Computed values

We ran SevenNet-0 (machine-learned potential) on monoclinic ordered Ba0.2Ca0.8O [C2/m] and found that its volume is 15.8 Å³ per atom. When cubic ordered PbSe0.25S0.75 [Pm-3m] is calculated with PET-OMAD-S (machine-learned potential), the volume is 26.4 Å³ per atom. We ran PET-OMat-S (machine-learned potential) on tetragonal Ti2Mo2C3 [I4/mmm] and found that its volume is 11.6 Å³ per atom. We ran SCAN+rVV10 on tetragonal ordered HgS0.5Te0.5 [P-4m2] and found that its volume is 29.5 Å³ per atom. We ran DFT-r2SCAN on monoclinic Y6AsPSe4 [C2/m] and found that its volume is 23.9 Å³ per atom. We ran DFT-r2SCAN on hexagonal LiSr2AgP2 [P-6m2] and found that its volume is 22.8 Å³ per atom. We ran DFT (LDA) on TiNbAu [P4/nmm] and found that its volume is 16.4 Å³ per atom. When tetragonal Hf3Te2 [I4/mmm] ((001)-plane biaxial strain: -0.75%) is calculated with rVV10, the volume is 25.4 Å³ per atom. We ran DFT (LDA) on Ti2CuGe [P4/mmm] and found that its volume is 13.9 Å³ per atom. We ran DFT-r2SCAN on orthorhombic ordered Zr0.25Hf0.75C [Cmmm] and found that its volume is 12.6 Å³ per atom. We ran DFT-HSE06 on monoclinic AgZnGaSe3 [Cm] and found that its volume is 24.5 Å³ per atom. When rhombohedral CaPdH2 [R-3m] is calculated with DFT-PBEsol, the volume is 14.0 Å³ per atom.